Computed values

When Hf1 N1 V2 (P4/nmm) is calculated with AM05 (remark: doubtful: it includes the strain energy of another functional's geometry), the energy of formation is -0.92 eV per atom.